First-principles data

[r²SCAN] Ti2MoFe (space group P4/mmm), (110) surface, 8.5 Å film: theoretical bandgap energy = 0.00 eV
[BEEF-vdW] NbPd6Cu (space group P4/mmm, no. 123), Fe-for-Cu substitution (Fe_Cu), 1-in-4 replacement (remark: doubtful: it includes the strain energy of another functional's geometry): energy of substitution = 0.02 eV